[SCAN] trigonal ordered Sn₀.₁₂₅Ge₀.₆₂₅Si₀.₂₅ [#156], neutral point defect V_Sn, 32-atom supercell: DOS within ~0.4 eV of EF = 0.222 states/eV per atom
[rev-vdW-DF2] trigonal NbW₃S₂Se₆ [#156], point defect Br_Se (site 1 of 6), on 1 of 18 sublattice sites: DOS within ~0.4 eV of EF = 0.296 states/eV per atom
[DFT-PBE] B2 CoSi: DOS within ~0.4 eV of EF = 0.653 states/eV per atom, spin polarisation of the electronic states near the Fermi level = -37.10 %, largest on-site spin moment = 0.551 μB
[DFT-PBEsol] orthorhombic ordered Ta₀.₂₅Nb₀.₇₅N [#25], neutral point defect V_Ta, 32-atom supercell: DOS within ~0.4 eV of EF = 0.259 states/eV per atom
[DFT-PBEsol] monoclinic TiNbMoSi₆ [#3]: DOS within ~0.4 eV of EF = 0.332 states/eV per atom
[DFT-PBEsol] monoclinic Pt₂AuAg [#10], point defect Ga_Au, 12.5% Ga doping: DOS within ~0.4 eV of EF = 0.515 states/eV per atom
[DFT-PBE] monoclinic Fe₃Pt₆NiAg₂ [#12]: DOS within ~0.4 eV of EF = 0.876 states/eV per atom, spin polarisation of the electronic states near the Fermi level = -52.93 %, largest on-site spin moment = 3.249 μB, mixing energy relative to FePt₂Ni and FePt₂Ag in the P4/mmm structure = 8.532 meV per atom
[DFT-PBE] YTiZr2 [P3m1], Lu substituting for Zr (site 2 of 6), 16.7% Lu: DOS within ~0.4 eV of EF = 1.339 states/eV per atom
[DFT-r2SCAN] monoclinic BaSr₂CdFe₂O₆ [#8]: DOS within ~0.4 eV of EF = 0.154 states/eV per atom, spin polarisation of the electronic states near the Fermi level = -16.84 %, largest on-site spin moment = 3.501 μB
[RPBE] Hf₂CSn MAX phase, point defect Pb_Sn, 12.5% Pb doping (remark: doubtful): DOS within ~0.4 eV of EF = 0.360 states/eV per atom
[DFT-PBE] HfMoSe3Te [P3m1], neutral Mo vacancy, 24-atom cell (remark: doubtful): DOS within ~0.4 eV of EF = 0.747 states/eV per atom
[SCAN] HfMoWTiO8 [Pm]: DOS within ~0.4 eV of EF = 0.316 states/eV per atom, spin polarisation of the electronic states near the Fermi level = 54.02 %, largest on-site spin moment = 1.900 μB
[DFT-r2SCAN] hexagonal LaPd₂In [#194]: DOS within ~0.4 eV of EF = 0.502 states/eV per atom
[DFT-PBEsol] HfZr5N6 [C2/m], F substituting for N (next to 2 Hf and 4 Zr), 8.33% F: DOS within ~0.4 eV of EF = 0.335 states/eV per atom
[optB88-vdW] trigonal In₃PSb₂ [#156], point defect Pb_In (next to 4 Sb), on 1 of 12 sublattice sites: DOS within ~0.4 eV of EF = 0.134 states/eV per atom
[DFT-PBEsol] tetragonal Ba₄BiAsSb₂O₁₂ [#139]: DOS within ~0.4 eV of EF = 0.075 states/eV per atom